Calculated properties

crystal & symmetry & method & refractive index at long wavelengths & electronic permittivity & refractive index at 589 nm & birefringence at long wavelengths & birefringence at 589 nm & onset of direct absorption at 1 per μm [eV] \\
\hline
NaNp5S8 & I-4 & r2SCAN shifted to the HSE06 gap & 2.84 & 8.07 & 3.64 & 0.047 & 0.368 & 1.96 \\